Computed values

tin platinum sulfide SnPt3S8 in P2/m, two-dimensional (2D) nanosheet, 3 layers thick by rVV10 → ionisation energy 6.03 eV
magnesium cadmium telluride MgCd2Te3 in Cmc21, (1 1 0) surface, 9.0 Å thin film by sX-LDA → ionisation energy 6.15 eV
PtSSe in C2/m, two-dimensional (2D) nanosheet, 4 layers thick by r2SCAN+D3(BJ) → ionisation energy 5.46 eV
indium aluminum sulfide InAlS3, P_S (site 1 of 3) in a sheet, 1 out of 24 by LDA (remark: doubtful) → ionisation energy 6.48 eV